DFT results

SiO2 on the (0001) and (000-1) surfaces of 4H-SiC, O atom (bonded to 1 C at 1.48 Å and 1 Si at 1.69 Å with an angle of 120°; 5.1 Å from the defect's centre; 0.6 Å into the amorphous SiO2 from the interface at the C face (000-1) of 4H-SiC) at an O vacancy (charge 0; 1.7 Å into the amorphous SiO2 from the interface at the C face (000-1) of 4H-SiC) in a stack by PBEsol ΔSCF on HSE06 geometries (remark: atoms' shifts narrowly missed their lab check; one small model of the interface) -> O 1s XPS peak shift toward higher binding energy from the average position inside the amorphous SiO2 before the defect is introduced -0.53 eV, initial-state contribution to the O 1s core-level shift relative to the mean line position inside defect-free amorphous SiO2 0.72 eV, final-state relaxation component of the oxygen 1s photoemission shift from the average line inside the amorphous SiO2 before the defect is introduced -1.25 eV
HfSiO4 on (001) silicon, O atom (bonded to 3 Hf at 2.05 to 2.22 Å; 7.6 Å into the amorphous HfSiO4 from the interface) in a stack by PBEsol ΔSCF on HSE06 geometries (remark: atoms' shifts narrowly missed their lab check; one small model of the interface) -> O 1s chemical shift from the average binding energy in the bulk-like region of the amorphous HfSiO4 -0.50 eV, initial-state ΔBE(O 1s) vs. mean line in the a-HfSiO4 interior 0.14 eV, final-state part of the O 1s CLS (vs. a-HfSiO4 interior mean) -0.64 eV
hexagonal La2O3 in P-3m1, Zn on La's site, charge -1, atom: O with 1 Zn at 2.14 Å and 4 La at 2.32 to 3.22 Å, 2.1 Å from the defect by HSE06 ΔSCF on r²SCAN geometries (remark: such values missed their lab check) -> O 1s core-level shift relative to the same site in the perfect crystal 0.00 eV, O 1s core-level binding energy shift relative to the average over O sites in the perfect crystal 0.14 eV
Ga-Zn-O in the amorphous phase (Ga:Zn at. ratio 1:1), O atom (neighbours Ga at 1.81 Å (which has 4 O), Zn at 1.86 Å (3 O), Zn at 1.96 Å (4 O); 2.75 Å from the defect) at an O vacancy holding one H (charge +1; as H on metal; the missing O was bonded to 2 Ga and 2 Zn; nearest metals Ga at 1.8 Å, Zn at 2.0 Å, Ga at 2.5 Å, Zn at 2.7 Å and Zn at 2.9 Å) by r²SCAN ΔSCF (remark: not checked against measurements; a learned potential made the glass; without the cell's charged background, about 0.2 eV higher per unit of positive charge) -> O 1s core-level binding energy shift relative to the O average in the defect-free film 0.20 eV